DFT results

amorphous InGaZnO4, In atom (bonded to 5 O; 3.88 Å from the defect) at an O vacancy (charge 0; the missing O was bonded to 1 Ga and 3 Zn; nearest metals Zn at 1.7 Å, Zn at 1.8 Å, Ga at 1.8 Å, Zn at 2.6 Å and In at 3.4 Å) / r2SCAN (remark: such values missed their lab check, which had only other elements; a learned potential made the glass) / quadrupole coupling C_Q of ¹¹⁵In: 256 MHz / field-gradient asymmetry η: 0.22